Calculated properties

With r²SCAN+rVV10, we obtain for tricarbonyl(1,3-cyclohexadiene)ruthenium adsorbed on a full inhibitor layer of butanal (bound by butanal → C4H7O* + ½ H2; 5.6 per nm²), less one molecule per cell, on clean (100)-oriented TiN surface (1.78 nm² cell) (remark: its electronic state is in doubt) a nearest-neighbor distance from the molecule's C to inhibitor H of 2.49 Å, a precursor Ru height relative to the top of the undisturbed layer (highest heavy atom) of 1.8 Å and a net Bader charge on the adsorbed molecule of 0.00 e.

With r²SCAN+rVV10, we obtain for Ti-substituted HfO2 (monoclinic, P21/c) with a Ti cation fraction of 3.12% (stress-free, one quasi-random Hf31TiO64 cell) an average Born effective charge of Ti of 5.08 e, an average Born effective charge of Hf of 5.15 e and an average Born effective charge of O of -2.57 e.